DFT results

tetragonal NaNiO4Pd2 [P42/mmc] by r2SCAN → largest atomic moment 0.41 μB, magnetisation 0.07 T, size of the spin polarisation at Fermi level 3 %, lead of parallel spins over the best other order 49.5 meV per magnetic atom